DFT results

* ordered Hf0.75Zr0.25O2 (space group P1, triclinic): BEEF-vdW energy of mixing ΔE_mix (reference states: HfO2 and ZrO2, both in space group P21/c) 0.702 meV/atom